DFT results

[DFT-r2SCAN] KSrSiTe3 (Cmcm): mass per unit volume = 3.79 g/cm3, formation energy with respect to competing phases = 5 meV atom⁻¹, crystal binding energy relative to isolated atoms = 3.46 eV per atom
[DFT-HSE06] Gd7TaV7O29(BO3) (Cm) (remark: the magnetic order is undecided): maximum magnetic moment on an individual atom = 6.90 μ_B, saturation magnetization = 0.13 T, lowest energy among non-FM spin configurations, referenced to FM = -1 meV per magnetic atom